Simulation summary

According to r²SCAN+rVV10, Ag2CdSe3SiTe (010) (No. 8) (remark: on (010), with the saddle 0.62 eV below the gas) has a dissociative adsorption barrier of gas-phase H2S with the functional used in this calculation of 0.00 eV.